Computed values

OFR2 gives Pd₂Sn₄Sb [R3̄m] a D(E) averaged from about 0.4 eV below to about 0.4 eV above EF of 0.450 states/eV per atom.

HSE06 hybrid DFT gives γ-titanium aluminide a D(E) averaged from about 0.4 eV below to about 0.4 eV above EF of 0.605 states/eV per atom.

DFT-LDA predicts that α-zinc phosphide [P4₂/nmc] (remark: doubtful: it includes the strain energy of another functional's geometry) has a formation enthalpy of -0.2 eV atom⁻¹. Measurements on Zn3P2 (P42/nmc) find a formation enthalpy of -165.3 kJ/mol (298 K).

GGA-PBEsol predicts that WCo₅ [P6̄2m] has a D(E) averaged from about 0.4 eV below to about 0.4 eV above EF of 1.186 states/eV per atom, a spin polarisation in the vicinity of the Fermi level of -16.07 % and a largest local magnetic moment (spin contribution) of 0.859 μB.

B3LYP gives neutral strontium on the sodium site in NaSr₂RuO₆ [P2₁/c] (40-site supercell) (remark: doubtful) a theoretical largest eigenvalue gap in the neighborhood of the Fermi level of 0.763 eV.

HSE06 hybrid DFT predicts that a ZrMnPt₂(100) slab [I4̄m2] (3.9 Å thick layer) has a D(E) averaged from about 0.2 eV below to about 0.2 eV above EF of 0.240 states/eV per atom, a spin polarisation in the vicinity of the Fermi level of -1.30 % and a largest local magnetic moment (spin contribution) of 4.569 μB.

r2SCAN meta-GGA predicts that MgLaScIn [F4̄3m] has a D(E) averaged from about 0.4 eV below to about 0.4 eV above EF of 0.716 states/eV per atom.

r2SCAN meta-GGA predicts that a Cs₂OsO₂F₄(010) slab [C2/m] (9.5 Å thick layer) has an electron affinity of 4.2 eV.

r²SCAN+rVV10 predicts that Nb substituting for Sc in ScNi9In2 [R-3m] (1 in 4) has a D(E) averaged from about 0.4 eV below to about 0.4 eV above EF of 0.933 states/eV per atom, a spin polarisation in the vicinity of the Fermi level of -34.70 %, a net magnetic moment of the simulation cell (spin only) of 11.37 μB and a largest local magnetic moment (spin contribution) of 0.468 μB.

HSE06 hybrid DFT predicts that neutral cobalt on the manganese site in MnCo₄In [F4̄3m] (24-atom cell, μi = μi(pure element)) (remark: doubtful: it includes the strain energy of another functional's geometry) has a formation energy E_f of 0.8 eV.

r2SCAN meta-GGA gives a Li₄SrBi₂(101̄0) slab [R3̄m] (4.1 Å thick layer) a vacuum work function of 2.7 eV.

DFT-LDA predicts that Ga10Al6PSe13S2 [Pm] (close pair) (remark: doubtful: it includes the strain energy of another functional's geometry) has a pair interaction energy (negative = attractive) of -0.300 eV.

TASK predicts that a full-Heusler Ba₂AuSb(110) slab (14.3 Å thick layer) has an ionisation energy of 2.8 eV.

HSEsol+SOC predicts that a lead(IV) oxide(001) slab [Pnnm] (8.5 Å thick layer) has a theoretical Eg^dir of 1.040 eV.

SOGGA predicts that PtCd₂Ag₂ [Cm] (remark: doubtful: it includes the strain energy of another functional's geometry) has a formation enthalpy of -0.1 eV atom⁻¹.

optB88-vdW predicts that MgIn3Sn2 [Cmmm] (remark: doubtful: it includes the strain energy of another functional's geometry) has a formation enthalpy of 0.1 eV atom⁻¹.

EAM (force field) gives Ta₅WMo₆ [Immm] (remark: without LO-TO splitting) a highest optical phonon frequency at Γ of 238 cm-1.

GGA-PBEsol gives V substituting for Pb in LiGaPb2O6 [P-31m] (1 in 6) (remark: doubtful) an energy of substitution of -5.0 eV.

RPA@r²SCAN predicts that CaMgF4 [P4/mmm] has a mixing energy relative to CaF₂ and MgF₂ in the Fm3̄m structure of 48.61 meV/atom.

vdW-DF2 predicts that a neutral Sr-on-I antisite in KSrBrI2 [Cmcm] (30-atom cell) has a net magnetic moment of the simulation cell (spin only) of 0.971 μB and a largest local magnetic moment (spin contribution) of 0.098 μB.

HSE06 hybrid DFT gives nickel substituting for zinc (site 3 of 5) in Ca₂Zn₇In [P4̄m2] (doped with 14.3% nickel) a D(E) averaged from about 0.4 eV below to about 0.4 eV above EF of 0.415 states/eV per atom.

r2SCAN meta-GGA predicts that a neutral Sc vacancy (next to 2 Al, 6 Mg and 6 Sc) in Mg5Sc6Al [Cmmm] (36-atom cell) has an average outward movement of the atoms coordinating the defect site of -0.041 angstrom and a largest atomic shift in the host crystal of 0.255 angstrom.

r2SCAN meta-GGA gives neutral niobium on the aluminum site in Nb₈Al [Fmmm] (Al-rich limit, 36-atom supercell) a formation energy E_f of 0.5 eV.

HSE06 hybrid DFT predicts that the (110) surface of VPd2Au2 [I4/mmm] (5.9 Å film) has a D(E) averaged from about 0.2 eV below to about 0.2 eV above EF of 0.492 states/eV per atom.